Computed values

| Compound | Symmetry | Method | Result |
|---|---|---|---|
| BaMgAgSb2 | I-4m2 | r2SCAN+rVV10 | occupation n_5p per Sb atom 4.5; DOS-weighted average of E − EF over occupied Sb 5p states -2.38 eV |
| NpAc₃K₄Te₈ | R3̄m | r2SCAN+rVV10 | occupation n_5f per Np atom 4.2; band center ε_5f − E_VBM of occupied Np states -0.53 eV; occupation n_5s per Te atom 1.7; band center ε_5s − E_VBM of occupied Te states -10.11 eV; occupation n_5p per Te atom 4.7; band center ε_5p − E_VBM of occupied Te states -1.73 eV |
| IrNi₉Co₂ | P4/mmm | r2SCAN | occupation n_3d per Co atom 7.7; DOS-weighted average of E − EF over occupied Co 3d states -3.07 eV; occupation n_3d per Ni atom 8.8; DOS-weighted average of E − EF over occupied Ni 3d states -2.46 eV; occupation n_5d per Ir atom 8.1; DOS-weighted average of E − EF over occupied Ir 5d states -3.45 eV |
| Sn₂Sc₂La₂O | I4/mmm | r2SCAN | occupation n_5d per La atom 2.1; DOS-weighted average of E − EF over occupied La 5d states -1.95 eV; occupation n_4f per La atom 0.1; DOS-weighted average of E − EF over occupied La 4f states -1.45 eV; occupation n_3d per Sc atom 1.7; DOS-weighted average of E − EF over occupied Sc 3d states -2.61 eV |
| Cr₂AlYSr₂O₇ | Ima2 | r2SCAN+U | occupation n_2p per O atom 5.2; band center ε_2p − E_VBM of occupied O states -3.89 eV |
| Cs4Os2OCl10 | Pbca | r2SCAN+rVV10 | occupation n_3p per Cl atom 5.5; band center ε_3p − E_VBM of occupied Cl states -2.86 eV |
| inverse Heusler RhFe₂Ge | - | r2SCAN | occupation n_3d per Fe atom 6.8; DOS-weighted average of E − EF over occupied Fe 3d states -2.66 eV; occupation n_4d per Rh atom 8.4; DOS-weighted average of E − EF over occupied Rh 4d states -3.37 eV; occupation n_4s per Ge atom 1.4; DOS-weighted average of E − EF over occupied Ge 4s states -10.19 eV |
| Rh₃LaBP | Cmcm | r2SCAN | occupation n_2p per B atom 2.3; DOS-weighted average of E − EF over occupied B 2p states -4.81 eV; occupation n_3p per P atom 3.4; DOS-weighted average of E − EF over occupied P 3p states -4.99 eV |
| SnInAg₅ | P4/mmm | r2SCAN | occupation n_5s per Sn atom 1.6; DOS-weighted average of E − EF over occupied Sn 5s states -7.61 eV; occupation n_5p per Sn atom 3.2; DOS-weighted average of E − EF over occupied Sn 5p states -2.88 eV |
| Pt₃BaAs | Cmcm | r2SCAN | occupation n_4p per As atom 3.6; DOS-weighted average of E − EF over occupied As 4p states -4.85 eV |
| CrPd14Ge | P4/mmm | r2SCAN | occupation n_3d per Cr atom 4.8; DOS-weighted average of E − EF over occupied Cr 3d states -1.85 eV; occupation n_4d per Pd atom 9.3; DOS-weighted average of E − EF over occupied Pd 4d states -2.63 eV; occupation n_4s per Ge atom 1.4; DOS-weighted average of E − EF over occupied Ge 4s states -9.10 eV |
| V₇Ta₆ | R3̄m | r2SCAN | occupation n_5d per Ta atom 4.0; DOS-weighted average of E − EF over occupied Ta 5d states -1.70 eV; occupation n_3d per V atom 4.0; DOS-weighted average of E − EF over occupied V 3d states -1.32 eV |
| Zn₄La₃Si₂ | C2/m | r2SCAN | occupation n_3p per Si atom 3.5; DOS-weighted average of E − EF over occupied Si 3p states -2.16 eV |
| AuPdRhY | Pmmm | r2SCAN | occupation n_5d per Au atom 9.6; DOS-weighted average of E − EF over occupied Au 5d states -4.60 eV |
| Sn₃ZnAu₄Ba₂ | P4̄m2 | r2SCAN | occupation n_5s per Sn atom 1.7; DOS-weighted average of E − EF over occupied Sn 5s states -7.39 eV; occupation n_5p per Sn atom 3.3; DOS-weighted average of E − EF over occupied Sn 5p states -2.76 eV |
| SnGa₂Pt₈ | C2/m | r2SCAN | occupation n_5s per Sn atom 1.4; DOS-weighted average of E − EF over occupied Sn 5s states -8.52 eV; occupation n_5p per Sn atom 2.6; DOS-weighted average of E − EF over occupied Sn 5p states -4.73 eV |
| HoAsS | Pnma | r2SCAN | occupation n_5d per Ho atom 2.0; occupation n_4s per As atom 1.7; DOS-weighted average of E − EF over occupied As 4s states -10.95 eV; occupation n_4p per As atom 3.4; occupation n_3p per S atom 4.7; DOS-weighted average of E − EF over occupied S 3p states -3.36 eV |
| SnMn₂Cl₆ | P3̄1m | r2SCAN+U+rVV10 | occupation n_3d per Mn atom 5.2; band center ε_3d − E_VBM of occupied Mn states -3.20 eV; occupation n_5s per Sn atom 2.0; band center ε_5s − E_VBM of occupied Sn states -4.66 eV; occupation n_5p per Sn atom 1.3; occupation n_3p per Cl atom 5.6 |
| GdAsS | Pnma | r2SCAN | occupation n_3p per S atom 4.7; DOS-weighted average of E − EF over occupied S 3p states -3.24 eV |
| Rb3LaV2O8 | P21/m | r2SCAN | occupation n_4p per Rb atom 6.0; band center ε_4p − E_VBM of occupied Rb states -8.72 eV; occupation n_5d per La atom 1.1; band center ε_5d − E_VBM of occupied La states -2.31 eV; occupation n_4f per La atom 0.2; band center ε_4f − E_VBM of occupied La states -1.37 eV |
| Pb2MgO2Cl2 | C2/m | r2SCAN+rVV10 | occupation n_3p per Cl atom 5.6; band center ε_3p − E_VBM of occupied Cl states -2.54 eV |
| MnAgCsCl₆ | P312 | r2SCAN+U+rVV10 | occupation n_5p per Cs atom 6.0; band center ε_5p − E_VBM of occupied Cs states -6.74 eV; occupation n_4d per Ag atom 9.4; band center ε_4d − E_VBM of occupied Ag states -3.87 eV; occupation n_3d per Mn atom 5.1; band center ε_3d − E_VBM of occupied Mn states -3.11 eV |
| Ga₉Pt₄La₁₁ | Cmmm | r2SCAN | occupation n_5d per La atom 2.2; DOS-weighted average of E − EF over occupied La 5d states -2.29 eV; occupation n_4f per La atom 0.2; DOS-weighted average of E − EF over occupied La 4f states -1.63 eV; occupation n_5d per Pt atom 8.8; DOS-weighted average of E − EF over occupied Pt 5d states -3.62 eV |
| Cs3YTh2Te6 | C2/m | r2SCAN+rVV10 | occupation n_5p per Cs atom 6.0; DOS-weighted average of E − EF over occupied Cs 5p states -10.41 eV; occupation n_4d per Y atom 1.9; occupation n_6d per Th atom 2.7; occupation n_5f per Th atom 0.5; DOS-weighted average of E − EF over occupied Th 5f states -2.77 eV |